Calculations on an O atom (bonded to 3 In; 3.00 Å from the defect) at interstitial H (charge -1; as H on metal; nearest metals In at 1.8 Å, Zn at 2.7 Å, Zn at 2.7 Å, Ga at 2.9 Å and Ga at 3.3 Å) in amorphous InGaZnO₄ with a low mass density of 5.24 g cm⁻³ with r2SCAN (remark: such values missed their lab check; a learned potential made the glass; usually not the lowest form at this charge) yield an oxygen-17 quadrupolar coupling C_Q of 6.58 MHz and an EFG tensor asymmetry of 0.34.